Calculated properties

r2SCAN gives an In atom (bonded to 5 O; 3.66 Å from the defect) at an O vacancy holding one H (charge +1; as H on metal; the missing O was bonded to 3 Ga and 1 Zn; nearest metals Ga at 2.1 Å, Zn at 2.2 Å, Ga at 2.4 Å, Ga at 2.5 Å and Ga at 3.1 Å) in amorphous InGaZnO4 of low density (5.53 g/cm³) (remark: such values missed their lab check, which had only other elements; a learned potential made the glass; the structure isn't a minimum in HSE06) a ¹¹⁵In quadrupole coupling C_Q (eQV_zz/h) of 329 MHz and an electric field gradient asymmetry parameter of 0.53.